First-principles data

Fe2Co4PbSi (R-3m), -1% biaxial strain in the (0001) plane
functional: DFT-PBE
unit cell dimension a: 4.000 Å
c lattice constant: 21.88 Å
ρ_calc: 9.578 g/cm³
mean distance to the closest neighbouring atom: 2.385 Å
shortest Si–neighbor distance in the first coordination shell: 2.269 Å
largest Si–ligand distance in the first coordination shell: 2.422 Å

L12 Pd3Fe
functional: DFT-PBEsol
remark: doubtful
Fermi-surface average of v_F: 2.734 10⁵ m/s

PbHgS2 (P3m1)
functional: MACE-MPA-0 (machine-learned potential)
mean atomic volume: 32 Å³/atom

CdZnSn2O6 (R3), applied [11-20]–[0001] shear of +1.5%
functional: DFT-PBE
calculated lowest direct bandgap: 1.169 eV